First-principles data

Calculations on Co3O4 (Fd-3m) with r²SCAN+U shifted to the HSE06 gap yield a refractive index at long wavelengths of 2.41, an electronic permittivity of 5.79, a refractive index at 589 nm of 2.55, a Abbe number of 12, an onset of direct absorption at 1 per μm of 3.47 eV and a calculated onset above band gap of 0.07 eV. Calculations on Mn3P (I-4) with r2SCAN meta-GGA yield a states at the Fermi level of 0.60 per eV per atom. Calculations on CsYMgSe3 (P21/m) with r²SCAN+rVV10 yield a distance to the next valence band of 0.03 eV. Calculations on In3UCl7 (Cm) with r²SCAN+U yield a nearest neighbours (U–Cl) of 2.61 Å and a nearest neighbours (In–Cl) of 2.88 Å. Calculations on LiCaGe2 (Pnma) with r2SCAN meta-GGA yield a resistivity times mean free path along worst axis of 49.6 ×10⁻¹⁶ Ω m². Calculations on CuCoSiS4 (Imma) with r2SCAN meta-GGA yield an electron mass (along c) of 0.69 m_e, an electron mass (along b) of 0.79 m_e and an electron mass (along a) of 0.87 m_e. Calculations on Tl3Re2OBr10 (I4/mmm) with r²SCAN+rVV10 yield a quadrupole coupling size (O) of 2.26 MHz and a highest NQR line (O) of 0.677 MHz. Calculations on Sc6FeZn5 (Immm) with r2SCAN meta-GGA yield a volume of 18.1 Å³ per atom. With r2SCAN meta-GGA, we obtain for PdAg2F (P-6m2) an elastic constant (C11) of 151 GPa, an elastic constant (C12) of 90.5 GPa, an elastic constant (C13) of 91.4 GPa, an elastic constant (C33) of 255 GPa and an elastic constant (C44) of 17.8 GPa. Calculations on Mg4Pt2AlSi (P-6m2) with r2SCAN meta-GGA yield an electrons per atom (filled shells, Pt 5d) of 9.2, a band centre from the Fermi level (filled shells, Pt 5d) of -4.34 eV, an electrons per atom (filled shells, Al 3p) of 3.0, a band centre from the Fermi level (filled shells, Al 3p) of -3.25 eV, an electrons per atom (filled shells, Si 3p) of 3.6 and a band centre from the Fermi level (filled shells, Si 3p) of -3.77 eV. Calculations on Ca4Sb2S (I-42d) with r²SCAN+rVV10 yield a distance to the next valence band of 0.00 eV. With r2SCAN meta-GGA, we obtain for TaCu4Au (F-43m) a mean Bader charge (Ta) of 1.45 e, a mean Bader charge (Cu) of -0.16 e and a mean Bader charge (Au) of -0.82 e. With r²SCAN+U, we obtain for BaNiFeF7 (Cc) a calculated least direct gap of 2.63 eV. Calculations on AgInNpS4 (Imma) with r²SCAN shifted to the HSE06 gap yield a calculated onset above band gap of 0.28 eV, an onset of direct absorption at 10 per μm of 3.03 eV, a direct absorption at 589 nm of 0.00 per μm and an efficiency of an ideal solar cell 0.5 μm thick by direct absorption of 14.1 %. Calculations on RhPd (R-3m) with r2SCAN meta-GGA yield a nearest neighbours (Rh–Rh) of 2.63 Å and a nearest neighbours (Pd–Pd) of 2.73 Å. Calculations on TlCd3(CO3)4 (R32) with r2SCAN meta-GGA yield a mean Bader basin volume (Tl) of 21.1 Å³, a mean Bader basin volume (Cd) of 14.6 Å³, a mean Bader basin volume (C) of 3.2 Å³ and a mean Bader basin volume (O) of 14.1 Å³. Calculations on La2ScNiIr2Sn3 (Amm2) with r2SCAN meta-GGA yield an elastic constant (C44) of 46.2 GPa, an elastic constant (C55) of 39.0 GPa and an elastic constant (C66) of 69.7 GPa. With r²SCAN+rVV10, we obtain for Na2Ca3Br6Cl2 (R-3m) an electron mass (in the ab plane) of 0.40 m_e and an electron mass (along c) of 0.43 m_e. With r2SCAN meta-GGA, we obtain for LaZnAl3 (I-4m2) a permittivity at 633 nm (ε1) of 0.43 and a permittivity at 633 nm (ε2) of 27. Calculations on CePd2Al (Pnma) with r2SCAN meta-GGA yield an electrons per atom (filled shells, Ce 5d) of 2.1, a band centre from the Fermi level (filled shells, Ce 5d) of -2.57 eV, an electrons per atom (filled shells, Ce 4f) of 1.2, a band centre from the Fermi level (filled shells, Ce 4f) of -0.33 eV, an electrons per atom (filled shells, Pd 4d) of 9.3 and a band centre from the Fermi level (filled shells, Pd 4d) of -3.43 eV. With HSE06 hybrid DFT, we obtain for ZnBe2Te3 (Cc) a calculated least direct gap of 3.14 eV, a calculated band gap with spin-orbit coupling of 2.46 eV and a calculated least direct gap with spin-orbit coupling of 2.90 eV. Calculations on Yb4(AsO2)2(AsO3)(AsO4) (P1) with r2SCAN meta-GGA yield a magnetic moment of 0.00 μB per atom. With r2SCAN meta-GGA, we obtain for Na2Li2TcO4 (C2/m) a nearest neighbours (Li–O) of 1.91 Å, a nearest neighbours (Tc–O) of 2.02 Å and a nearest neighbours (Na–O) of 2.30 Å. Calculations on CaAuSb (R3m) with r²SCAN+rVV10 yield a mean interband ε2 from 800 to 2500 nm of 9.9. With r2SCAN meta-GGA, we obtain for Yb2NCl3 (P-1) a magnetic moment of 0.17 μB per atom. With r2SCAN meta-GGA, we obtain for NaErWMoO8 (I-4) a field gradient Vzz (Na) of -0.31 ×10²¹ V/m², a field gradient's asymmetry (Na) of 0.00, a quadrupole coupling size (Na) of 0.768 MHz, a highest NQR line (Na) of 0.384 MHz, a field gradient Vzz (W) of 5.20 ×10²¹ V/m² and a field gradient's asymmetry (W) of 0.00. Calculations on AuTc(PO4)2 (P-1) with r2SCAN meta-GGA yield a volume of 13.0 Å³ per atom. Calculations on CH6LiN5O5 (P21/c) with r²SCAN+rVV10 yield a field gradient Vzz (Li) of 0.079 ×10²¹ V/m², a field gradient's asymmetry (Li) of 0.36, a quadrupole coupling size (Li) of 0.077 MHz, a highest NQR line (Li) of 0.039 MHz, a field gradient Vzz (C) of 1.41 ×10²¹ V/m² and a field gradient's asymmetry (C) of 0.26. With r2SCAN meta-GGA, we obtain for Mg8Zn2Sn (C2/m) (remark: metallic, and in good metals electrons carry most of the heat) a bulk over shear modulus of 2.38, a longitudinal sound speed of 4.64 km/s, a transverse sound speed of 2.41 km/s, a mean sound speed of 2.70 km/s, a Debye temperature of 291 K and a minimum lattice thermal conductivity of 0.69 W/(m K). Calculations on VPd6Pt2 (Fmmm) with r2SCAN meta-GGA yield an electrons per atom (filled shells, V 3d) of 3.6, a band centre from the Fermi level (filled shells, V 3d) of -2.59 eV, an electrons per atom (filled shells, Pd 4d) of 9.3, a band centre from the Fermi level (filled shells, Pd 4d) of -2.91 eV, an electrons per atom (filled shells, Pt 5d) of 9.0 and a band centre from the Fermi level (filled shells, Pt 5d) of -3.41 eV. Calculations on C7H17NO2Si (P21) with r²SCAN+rVV10 yield a nearest neighbours (N–H) of 1.03 Å, a nearest neighbours (H–C) of 1.09 Å, a nearest neighbours (C–O) of 1.25 Å, a nearest neighbours (N–C) of 1.51 Å and a nearest neighbours (Si–C) of 1.87 Å. With r2SCAN meta-GGA, we obtain for CaYRh4Ge4 (P4/mmm) a mean Bader charge (Ca) of 1.43 e, a mean Bader charge (Y) of 1.79 e, a mean Bader charge (Rh) of -0.67 e and a mean Bader charge (Ge) of -0.13 e.